Calculated properties

compound; symmetry; system; functional; remark; result
PbHgNa2; Cmcm; structure relaxed with r2SCAN, axes chosen so that a > b > c; HSE06 hybrid DFT; -; "a-axis ρ₀λ figure of merit in the constant-mean-free-path approximation 176 ×10⁻¹⁶ Ω m²; ρ₀λ product along b (constant mean free path approximation) 45.8 ×10⁻¹⁶ Ω m²; resistivity–mean free path product for transport along c, constant-λ approximation 44.1 ×10⁻¹⁶ Ω m²; ρλ (constant λ, from direction-averaged σ) 59.8 ×10⁻¹⁶ Ω m²"
a-HfO2 surface, OH coverage 6.7 nm⁻²; -; reaction O-H* + HfCl4 → O-HfCl3* + HCl (first ligand exchange), lateral cell area of 1.19 nm²; ωB97M-V//r2SCAN+rVV10; "not checked against measurements; one patch of a glass that a learned potential made"; "E_ads before reaction (negative = bound) -3.01 eV; reaction energy with both reactants and products at infinite separation -1.65 eV; ΔE_rxn from the separated reactants to the adsorbed products, prior to desorption -1.92 eV; energy required to desorb the gaseous product 0.27 eV"